First-principles data

With r2SCAN, we obtain for Ni4Cu2Zn (space group C2/m, No. 12) a 46 component of the elastic stiffness tensor in Voigt notation of 0.8 GPa.